First-principles data

## an N vacancy near the interface of Al2O3 on GaN(0001), 3.5 Å into the GaN from interface 2, the N face, (000-1), of GaN against Al2O3, at a site bonded to 4 Ga
hybrid DFT (HSE06) results
remark: one site in one model; a metastable level; not converged with the cell's size; this method missed its lab check; includes rebonding
vertical level above valence band of GaN (charge +3 to +2): 1.90 eV
relaxation energy after the vertical transition (charge +3 to +2): 1.17 eV
vertical level above valence band of GaN (charge +2 to +3): -0.26 eV
relaxation energy after the vertical transition (charge +2 to +3): 0.99 eV
mass-weighted displacement ΔQ between the charge states (+3/+2): 6.2 amu^½ Å

## polar Pca2₁ HfO₂ with cation-site fractions of 6.25% In and 6.25% Ta, zero stress, single Hf₂₈In₂Ta₂O₆₄ SQS, single domain, axis 1 ∥ long axis, axis 3 ∥ P (fluorite reference)
r2SCAN+rVV10 results
clamped-ion piezoelectric constant e33: 0.62 C/m²
internal-strain part of the piezoelectric constant e33: -2.04 C/m²
clamped-ion elastic constant C33: 452 GPa